monoclinic Sr2AlGeP in P21/m, #11
functional: HSE06
calculated least direct gap: 1.14 eV
calculated band gap with spin-orbit coupling: 0.67 eV

tetragonal Ba2Zn3As2O2 in I4/mmm, #139
functional: GW (G0W0 from r2SCAN)
calculated least direct gap: 1.28 eV
quasiparticle weight at valence top: 0.77
quasiparticle weight at conduction bottom: 0.78
calculated band gap with spin-orbit coupling: 1.16 eV
calculated least direct gap with spin-orbit coupling: 1.18 eV

RaCu2S2 in I4/mmm
functional: HSE06
calculated least direct gap: 1.67 eV
calculated band gap with spin-orbit coupling: 1.65 eV
calculated least direct gap with spin-orbit coupling: 1.65 eV

monoclinic BaAgMgF6 in C2/m, #12
functional: HSE06
calculated least direct gap: 3.10 eV

monoclinic C8H6Mn2O6S3 in P21/m, #11
functional: HSE06
calculated least direct gap: 3.72 eV
calculated band gap with spin-orbit coupling: 3.69 eV

rhombohedral Co2Ge3Se3 in R-3, #148
functional: r2SCAN
calculated least direct gap: 0.74 eV

hexagonal HoZn3P3 in P63/mmc, #194
functional: HSE06
remark: 4f levels left out
calculated least direct gap: 1.99 eV

monoclinic BaBiAlS4 in P21/m, #11
functional: HSE06
calculated least direct gap: 2.92 eV
calculated band gap with spin-orbit coupling: 2.36 eV
calculated least direct gap with spin-orbit coupling: 2.43 eV

HfGeO4 in I41/a
functional: HSE06
calculated least direct gap: 6.36 eV
calculated band gap with spin-orbit coupling: 6.20 eV
calculated least direct gap with spin-orbit coupling: 6.35 eV

KEu(SO4)2·H2O in P21/c
functional: HSE06
calculated least direct gap: 2.93 eV

tetragonal K2AgBr4 in P4/mmm, #123
functional: r2SCAN+rVV10
calculated least direct gap: 0.46 eV

monoclinic CuMgP2O7 in P21/c, #14
functional: r2SCAN
calculated least direct gap: 1.85 eV

monoclinic Pu(OH)2Br in P21/m, #11
functional: HSE06
calculated least direct gap: 3.29 eV

monoclinic KTlGeO4 in P21/m, #11
functional: HSE06
calculated least direct gap: 2.65 eV
calculated band gap with spin-orbit coupling: 2.66 eV
calculated least direct gap with spin-orbit coupling: 2.66 eV

triclinic C16H10N4O2 in P-1, #2
functional: HSE06
calculated least direct gap: 3.99 eV
calculated band gap with spin-orbit coupling: 3.96 eV

monoclinic C13H18N4O3 in C2/c, #15
functional: HSE06
calculated least direct gap: 4.43 eV
calculated band gap with spin-orbit coupling: 4.42 eV

monoclinic Na6Ge2S7 in C2/c, #15
functional: HSE06
calculated least direct gap: 3.67 eV
calculated band gap with spin-orbit coupling: 3.67 eV

xenotime HoPO4
functional: r2SCAN
remark: 4f levels left out
calculated least direct gap: 6.91 eV

monoclinic BaMgMoF7 in P21/c, #14
functional: HSE06
calculated least direct gap: 4.60 eV

trigonal LaGeSbO6 in P312, #149
functional: HSE06
calculated least direct gap: 5.72 eV
calculated band gap with spin-orbit coupling: 5.52 eV
calculated least direct gap with spin-orbit coupling: 5.69 eV

triclinic C11H16N2O3 in P-1, #2
functional: HSE06
calculated least direct gap: 4.22 eV
calculated band gap with spin-orbit coupling: 4.16 eV

tetragonal AmMg2H6 in P4/mmm, #123
functional: HSE06
calculated least direct gap: 0.20 eV

rhombohedral RbNa2BiCl6 in R3, #146
functional: HSE06
calculated least direct gap: 5.15 eV
calculated band gap with spin-orbit coupling: 3.98 eV
calculated least direct gap with spin-orbit coupling: 4.00 eV

rhombohedral KIF6 in R-3, #148
functional: HSE06
calculated least direct gap: 5.19 eV
calculated band gap with spin-orbit coupling: 4.71 eV
calculated least direct gap with spin-orbit coupling: 4.73 eV

orthorhombic CsIrTeO6 in Imma, #74
functional: HSE06
calculated least direct gap: 1.36 eV

C4H7KO6 in Cc
functional: HSE06
calculated least direct gap: 6.45 eV
calculated band gap with spin-orbit coupling: 6.36 eV

monoclinic Mg2HgTe3 in Cc, #9
functional: HSE06
calculated least direct gap: 2.07 eV
calculated band gap with spin-orbit coupling: 1.79 eV
calculated least direct gap with spin-orbit coupling: 1.79 eV

triclinic C6H7NS in P-1, #2
functional: HSE06
calculated least direct gap: 3.31 eV
calculated band gap with spin-orbit coupling: 3.25 eV

rhombohedral HgCdBr2 in R-3m, #166
functional: HSE06
calculated least direct gap: 2.99 eV
calculated band gap with spin-orbit coupling: 2.07 eV
calculated least direct gap with spin-orbit coupling: 2.98 eV

PtP2S6 in C2
functional: HSE06
calculated least direct gap: 2.14 eV
calculated band gap with spin-orbit coupling: 1.86 eV
calculated least direct gap with spin-orbit coupling: 2.15 eV

CsGdS4 in P4/nbm
functional: HSE06
calculated least direct gap: 2.31 eV

orthorhombic TlThCl5 in Immm, #71
functional: HSE06
calculated least direct gap: 5.11 eV
calculated band gap with spin-orbit coupling: 4.52 eV
calculated least direct gap with spin-orbit coupling: 4.93 eV